Calculated properties

cubic GeTe (space group Fm-3m), (100) surface
functional: r2SCAN
γ_surf: 0.20 J m⁻²

Ca2TiWO6 (space group P21/c), (10-1) surface
functional: r2SCAN+U+rVV10
γ_surf: 1.51 J m⁻²

orthorhombic IrZnIn (space group Pnma), (102) facet
functional: r2SCAN
vacuum work function: 4.20 eV

Ti2TcCo (space group Fm-3m), (311) surface
functional: r2SCAN
γ_surf: 2.92 J m⁻²

Ti6N (space group P-31m), (2-1-11) surface
functional: the study of adsorption in BEEF-vdW (on RPBE's structures)
BEEF-vdW ensemble uncertainty in the H adsorption energy: 0.08 eV

rhombohedral Ba6TiNb4O18 (space group R-3m), spin polarization neglected
functional: r2SCAN
density: 6.22 g cm⁻³
E_coh: 6.46 eV per atom

ScNi3Ga2 (space group P-3m1)
functional: r2SCAN
modulus of rigidity: 54 GPa
modulus of elasticity: 143 GPa

trigonal Pt17MoO36 (space group P-3m1)
functional: optB86b-vdW
density: 10.37 g cm⁻³
decomposition energy (negative if stable): 97 meV/atom

SrLaNi8B2 (space group P6/mmm), interstitial O
functional: r2SCAN
binding energy of a single interstitial O atom: 1.87 eV
partial atomic volume of a single added O atom: 8.4 Å^3
O-induced change in net cell magnetic moment (one atom added): 0.00 μB

rhombohedral Ag2TeBr6 (space group R-3)
functional: HSE06
theoretical electronic band gap: 2.86 eV

TiNbTc2 (space group Fm-3m), (110) surface
functional: r2SCAN
energy of fluorine adsorption with the regularized-restored SCAN (r²SCAN) functional: -2.079 eV

hexagonal Sc2InHf2N3 (space group P63/mmc)
functional: r2SCAN
density: 8.83 g cm⁻³
E_coh: 6.34 eV per atom
total density of states (TDOS) at EF: 0.394 per eV per atom

CuSi35C36 (space group P3m1)
functional: r2SCAN
volume: 10.4 Å3/atom

monoclinic Mn2Al2Ge (space group C2/m)
functional: r2SCAN
volume: 15.5 Å3/atom

trigonal LaPdSbO6 (space group P312)
functional: r2SCAN
bulk modulus B0: 147 GPa

Pd2S (space group Cmcm), (010) surface, slab: large
functional: r2SCAN
energy of carbon adsorption with the regularized-restored SCAN (r²SCAN) functional: 3.327 eV
energy of adsorption of CH3 (r²SCAN meta-GGA): 0.89 eV
E_ads(C) − E_ads(CH3) (r²SCAN): 2.44 eV

tetragonal CrSnSbO6 (space group P42nm), (110) facet
functional: r2SCAN+U
IP: 6.58 eV

orthorhombic Lu3Pd2Ga9 (space group Immm), (100) facet
functional: r2SCAN
vacuum work function: 4.31 eV

Zr5NbC5 (space group C2/m), dilute B solute
functional: r2SCAN
C-site substitutional solution enthalpy of B: -0.80 eV
solution energy of B on the C site at saturation: 0.70 eV
volume change per B atom substituting for C: 3.0 Å^3

monoclinic Sc5Te6 (space group C2/m)
functional: r2SCAN+rVV10
magnetic moment per atom: 0.00 μ_B/atom

tetragonal Cu24CrSn3W4S32 (space group I-42m)
functional: r2SCAN
remark: the magnetic order is undecided
magnetic moment per atom: 0.00 μ_B/atom

YCu8Ga7O16 (space group C2/m)
functional: r2SCANh
theoretical electronic band gap: 2.20 eV

rhombohedral SnGeNb2(PO4)6 (space group R3), (0001) facet
functional: r2SCAN
γ_surf: 1.20 J m⁻²

monoclinic Cu2HgGeSe2S2 (space group C2), (001) facet
functional: r2SCAN
γ_surf: 0.39 J m⁻²

tetragonal Ni3Ir (space group I4/mmm)
functional: r2SCAN
mean surface energy of the equilibrium morphology: 2.26 J m⁻²
flatness of the crystal's equilibrium form: 1
elongation of the equilibrium crystal shape: 1.02
sphericity of the equilibrium crystal shape: 0.92
E_f of a 5 nm nanoparticle: 0.227 eV per atom

Ba3Ir2O9 (space group R-3c)
functional: r2SCAN
bulk modulus B0: 79 GPa

orthorhombic BaSiN2 (space group Cmce)
functional: r2SCAN
total (electronic + ionic) dielectric constant: 15.2

monoclinic Na3PdAs3 (space group C2/m)
functional: r2SCAN
density: 4.50 g cm⁻³
decomposition energy (negative if stable): 43 meV/atom
E_coh: 2.78 eV per atom
total density of states (TDOS) at EF: 0.30 per eV per atom

monoclinic AgScW2O8 (space group P2/c), (010) facet
functional: r2SCAN
IP: 6.51 eV

NiAs-type palladium monotelluride, (10-10) facet, sites: 1
functional: RPA, on RPBE's structures
OOH adsorption energy (RPA): 4.42 eV

hexagonal Zr4CuO2 (space group P63/mmc)
functional: r2SCAN
bulk modulus B0: 160 GPa

rhombohedral GaSiSe (space group R-3m)
functional: r2SCAN
ε∞ (r2SCAN): 7.93